First-principles data

Crystal & Symmetry & Theory & Energy of formation [eV/atom] \\
\hline
Mn$_{3}$CrTe$_{6}$ & P$\bar{3}$1c & DFT (r2SCAN) & -0.46 \\
NiOsO$_{4}$ & I4$_{1}$md & r²SCAN+U & -1.21 \\
Ti2NiB3 & P-3m1 & DFT (r2SCAN) & -0.78 \\
Tl$_{4}$SnTe$_{3}$ & I4/mcm & r²SCAN+rVV10 & -0.33 \\
YbYI$_{5}$ & C2/m & r²SCAN+rVV10 & -1.63 \\
BiFe$_{4}$SbO$_{9}$ & Pmc2$_{1}$ & r²SCAN+U & -1.61 \\
CaMnO(SeO$_{3}$) & P2$_{1}$/c & r²SCAN+U & -2.00 \\
BiScSnO5 & Pna21 & r²SCAN+rVV10 & -2.38 \\